Simulation summary

| compound | symmetry | case | functional | remark | density of states within about 0.4 eV of the Fermi level [states/eV per atom] |
|---|---|---|---|---|---|
| NbMoS₃Se | P3m1 | Cl_S (site 2 of 6), doped with 5.56% chlorine | GFN1-xTB (tight binding) | doubtful: it relaxed to a cell whose proportions differ from the given one's by over 8% | 0.568 |